LuCu2 (space group Imma) | r2SCAN | EFG Vzz (Lu) 1.90 ×10²¹ V/m² | ηQ(Lu) 0.12 | magnitude of the Lu quadrupole coupling constant 161 MHz | highest zero-field quadrupole resonance frequency of the Lu nuclei 34.4 MHz | EFG Vzz (Cu) 3.66 ×10²¹ V/m² | ηQ(Cu) 0.31
Ca4InSn3 (space group Pmm2) | r2SCAN | EFG Vzz (In) 4.71 ×10²¹ V/m² | ηQ(In) 0.38 | magnitude of the In quadrupole coupling constant 87.9 MHz | highest zero-field quadrupole resonance frequency of the In nuclei 14.5 MHz